Simulation summary

| Crystal | Symmetry | Case | Theory | Remark | Result |
|---|---|---|---|---|---|
| clean NiAl(110) slab | - | surface Al atom (bonded to 6 Ni and 3 Al, and to F of the adsorbate; 0.2 Å above the adsorbate-free surface's top heavy atom; one of 4 alike) beside intact adsorbed WF6, surface coverage 1.08 nm⁻² | PBEsol ΔSCF on r2SCAN+rVV10 geometries | its lab check passed, but had no case like this; partly dissociated, with a bond stretched by over 18%; may be in another magnetic state; its calibration, in a metal, may not carry over; at best metastable, as a reacted form is lower | core-level Al 2p3/2 binding energy (from the Fermi level, calibrated to one measured line) 72.94 eV |
| a-TiO$_2$ with an OH site density of 4.1 sites/nm² | - | reaction O-H* + HfCp2Me2 → O-Hf(C5H5)2Me* + CH4 (HfCp2Me2 = bis(cyclopentadienyl)dimethylhafnium), lateral cell area: 1.46 nm² | rev-vdW-DF2//r2SCAN+rVV10 | r2SCAN+rVV10 missed its lab check on barriers; one patch of a glass that a learned potential made | activation barrier (from the adsorbed state) 0.26 eV; transition-state energy (relative to the separated reactants) -0.65 eV |
| O on N's site in a stack of monoclinic HfO2(010) between TiN(001) electrodes with 7.5 more O per nm² | - | 4.4 Å inside the electrode from interface 1, at a site bonded to 6 Ti, 9.4×10¹³ per cm² | LAK | one site in one model; only its sign was checked against measurements | shift of the electron barrier (positive if the effective work function rises) -0.03 eV |
| OsLaGe$_3$ | I4mm | crystal structure from r2SCAN | PBEsol | - | mean Fermi velocity 5.35 ×10⁵ m/s |
| β-phase Si$_3$N$_4$(0001) at coverages of 6.0 NH$_2$ nm⁻² and 6.0 NH nm⁻² | - | reaction N-H* + SiH2(NEt2)2 → N-SiH(NEt2)2* + H2 (first ligand exchange), periodic cell with a 1.50 nm² cross section | HSE06-D3(BJ)//r2SCAN+rVV10 | - | calculated gap of the thin slab with its surface states (before the step) 4.14 eV; highest occupied level of the slab (before the step, relative to vacuum) -4.87 eV; lowest unoccupied level of the slab (before the step, relative to vacuum) -0.73 eV; calculated gap of the thin slab with its surface states (at the transition state) 4.34 eV; calculated gap of the thin slab with its surface states (after the step, with any gaseous product gone) 4.16 eV; highest occupied level of the slab (after the step, with any gaseous product gone, relative to vacuum) -4.94 eV |
| the gas-phase dissociation PCl2(OtBu) → PCl2 + OtBu | - | - | ωB97M-V//ωB97X-D3(BJ) | not checked against measurements | bond dissociation energy at 0 K 3.72 eV |
| otherwise H-covered Si(001)-2×1, strained by +1.5% in its plane | - | reaction Cl* + H* → HCl(g) (recombinative desorption; both atoms leave one Si atom) with both atoms from the first of two neighbouring top atoms that aren't dimerised (SiH-Cl and SiH-H), 2.44 nm² cell | ωB97M-V//r2SCAN+rVV10 with a CCSD(T) cluster correction | r2SCAN+rVV10 missed its lab check on barriers | activation barrier 2.99 eV; reverse barrier (from the adsorbed products) 0.56 eV |
| polar Pca2_1 ZrO$_2$(001) slab between the (0001) faces of two ruthenium electrodes shorted together | - | 8 cation planes thick, hcp Ru strained to fit the film, abrupt single-domain model, polarization counted from cubic fluorite, at the interface that the polarization points toward | r2SCAN+rVV10 | not checked against measurements; the electrode is strained by up to 5.5% | areal density of contacts from the film's O to the electrode's Ru 7.5 per nm²; shortest length of contacts from the film's O to the electrode's Ru 2.14 Å; mean length of contacts from the film's O to the electrode's Ru 2.18 Å; areal density of contacts from the film's Zr to the electrode's Ru 35.0 per nm²; shortest length of contacts from the film's Zr to the electrode's Ru 2.69 Å; mean length of contacts from the film's Zr to the electrode's Ru 3.28 Å |